Computed values

At the DFT-PBEsol level, the (11-20) surface of AlGaP2 (space group P3m1) (5.8 Å film) shows an EA of 4.54 eV. At the PBE+D3 level, P substituting for S (site 3 of 3) in Sn2S3Se (space group P3m1) (1 in 12) (remark: doubtful: it includes the strain energy of another functional's geometry) shows a substitution energy E_sub of 1.87 eV. According to DFT-HSE06, the (0001) surface of SnO2 (space group P3221) (8.3 Å film) has a valence band maximum below the vacuum level of 8.56 eV. As measured, SnO2 (P42/mnm) has an ionisation energy of 8.6 eV. At the DFT-PBEsol level, a Mg-for-In substitution (Mg(In)) in rhombohedral AgInTe2 (space group No. 166) (1 in every 7 substituted) shows a substitution energy E_sub of -0.63 eV. According to DFT-PBEsol, neutral antisite In on the Sc sublattice (In(Sc)) (site 3 of 3) in trigonal Sc5InN6 (space group No. 164) (36-atom supercell, elemental reference states) has a formation enthalpy of 4.75 eV. According to r2SCAN+D3(BJ), a neutral Li vacancy (V(Li)) in cubic NaLi3H4 (space group No. 221) (32-atom supercell, elemental reference states) has a formation enthalpy of 3.47 eV. According to DFT-PBE, Mg2ZnO3 (space group C2/m) has a heat of formation of -2.25 eV per atom. At the PBE+D3(BJ) level, a sheet of rhombohedral Sb2Te3 (space group No. 166) (3L) shows a valence band maximum below the vacuum level of 4.56 eV. At the MACE-MPA-0 (machine-learned potential) level, the (100) surface of orthorhombic Pb3SSe2 (space group No. 71) (slab thickness = 6.4 Å) shows a surface energy γ of 0.43 J/m^2. According to DFT-PBE, the (010) surface of monoclinic GaAl4P4As (space group No. 8) (slab thickness = 3.9 Å) has a ⟨dNN⟩ of 2.317 Å, a slab thickness between the outermost nuclei of 2.703 Å and a minimum interatomic distance of 2.297 Å. At the DFT-PBE level, a sheet of GeBiSbTe4 (space group R3m) (1 layer) (remark: doubtful) shows an EA of 4.23 eV. According to PET-OMat-S (machine-learned potential), orthorhombic Nb2AsP (space group No. 44) has a heat of formation of -0.82 eV per atom. According to r2SCAN+rVV10, cubic Ni4TiSiO8 (space group No. 216) has a mean atomic volume of 9.7 Å³ per atom. At the GLLB-SC level, a sheet of monoclinic SnGeSSe (space group No. 6) (2L) (remark: doubtful) shows an average electron effective mass of 0.58 m0. According to DFT-PBE, a (001) film of FeCoNi (about 12 Å thick (on the ordered crystal's own axes), with Pd for the outermost Fe) has a ⟨dNN⟩ of 2.444 Å, a thickness between the outermost atoms of 10.94 Å and a shortest interatomic distance between a substituted site and the remainder of the film of 2.535 Å. According to DFT-PBE, a neutral Te vacancy (site 7 of 7) in WMo3SeTe7 (space group P3m1) (36-atom cell, from the pure elements) (remark: doubtful: it includes the strain energy of another functional's geometry) has a formation enthalpy of 2.21 eV.